Calculated properties

Within r2SCAN meta-GGA, Ni5PSn (P4/mmm, no. 123) is found to have an incompressibility of 194 GPa.
Fe3Co3Pd2 (P4mm) was studied in MACE-MPA-0 (machine-learned potential), where its incompressibility equals 167 GPa.
Within PET-OMat-S (machine-learned potential), V3W2 (C2/m, no. 12) is found to have an incompressibility of 219 GPa.
Within PET-OMat-S (machine-learned potential), Co3Ni2Pd (P2/m, no. 10) is found to have an incompressibility of 180 GPa.
FeRh4AuGa2 (P4/mmm) was studied in DFT (PBEsol), where its incompressibility equals 216 GPa.
GeO6TaY (P-31c, no. 163) was studied in DFT (PBEsol), where its incompressibility equals 166 GPa.
NbV4Pd5 (P4/mmm) was studied in PET-OMat-S (machine-learned potential), where its incompressibility equals 185 GPa.
Within PET-OMAD-S (machine-learned potential), BeHgSe4Zn2 (R3m, no. 160) is found to have an incompressibility of 60 GPa.